Calculated properties

| compound | functional | remark | adsorption energy vs. the gas-phase atom in the incorporated or restructured geometry [eV] |
|---|---|---|---|
| a single W adatom on Cu(100) with Ir in a quarter of its top layer | r²SCAN+rVV10 | this method missed its lab check on metal adatoms; a lower site may have been missed; probably depends on the cell's size; the added element's arrangement is assumed; one such structure, met by chance | -7.154 |
| isolated Ti adatom on Pd(111) at an A step (square microfacet) | PBEsol | the same calculation in r2SCAN+rVV10 missed its lab check on metal adatoms; one such structure, met by chance | -8.227 |
| single Cu adatom on Sn-substituted Al(111) (Sn in 1/4 of the top layer) | r²SCAN+rVV10 | this method missed its lab check on metal adatoms; the added element's arrangement is assumed; one such structure, met by chance | -4.340 |
| single Ta adatom at a close-packed step on the Pt(100) surface | r²SCAN+rVV10 | this method missed its lab check on metal adatoms; the program warned about an electronic state; one such structure, met by chance | -10.990 |
| a single Hf adatom at a close-packed step of Ag(100) | r²SCAN+rVV10 | this method missed its lab check on metal adatoms; one such structure, met by chance | -4.772 |
| single Hf adatom at a close-packed step on the Ni(100) surface | RPBE | the same calculation in r2SCAN+rVV10 missed its lab check on metal adatoms; one such structure, met by chance | -7.009 |
| a single Ti adatom at a B step (with a triangular microfacet) of Au(111) | r²SCAN+rVV10 | this method missed its lab check on metal adatoms; a lower site may have been missed; one such structure, met by chance | -5.185 |
| a single Al adatom at an A step (with a square microfacet) of Mg(0001) | r²SCAN+rVV10 | this method missed its lab check on metal adatoms; one such structure, met by chance | -3.449 |